* CsCl-type LaCd [Pm-3m], (110) surface: DFT (r2SCAN) work function 3.15 eV
* CaCdPb [P-62m], (30-31) surface: DFT (r2SCAN) work function 3.75 eV
* Bi2SbTe [R-3m], (10-17) surface: r2SCAN+rVV10 work function 4.18 eV
* Y2AgGa [Fm-3m], (211) surface: DFT (r2SCAN) work function 3.33 eV